DFT results

an O dangling bond (backed by two Hf) with added H near the interface of amorphous HfO2 on monolayer MoS2, 1.2 Å into the amorphous HfO2 from interface 1 by HSE06+D3(BJ) (remark: one site in one model) -> total spin moment in charge state 0 0.00 μB
bare (101̄0) face of beta-Si₃N₄, surface Si atom (bonded to 3 N, and to N of the adsorbate; 0.4 Å above the adsorbate-free surface's top heavy atom) beside reacted aniline (split into C6H6N (on Si) and H (on N)), 0.76 nm⁻² coverage by r2SCAN on r2SCAN+rVV10 geometries (remark: other products may be lower) -> net Bader charge of the silicon atom in the ground state 3.09 e, QTAIM charge of Si in the presence of the core hole, including the hole's charge 3.09 e
Σ3 (22-1)/(001)[1-10] asymmetric tilt grain boundary in fcc Cu, stretched perpendicular to the GB plane at 0 K, in-plane lattice parameters fixed, bicrystal of 42 sites, 2.5 Å minimum width, GBs 13 Å apart, energy cutoff of 450 eV, strain measured from the undoped bicrystal length, tension taken as positive by DFT (r2SCAN) -> normal traction at 18% strain 21.0 GPa, normal traction at 18.75% strain 21.4 GPa
gallium mononitride (GaN), pair made of an iron-for-gallium substitution and a beryllium-for-gallium substitution (Fe_{Ga}–Be_{Ga}), charge 0, spin 3, about C1 symmetry, nucleus: Ga with 4 N at 1.93 to 1.95 Å, 4.5 Å from the atom with the most spin by DD-PBE0 on HSE06 geometries (remark: a state with opposed spins is lower; not HSE06's ground state) -> e²qQ/h for ⁶⁹Ga 14.0 MHz, atomic spin population (Voronoi partitioning) -0.005 electrons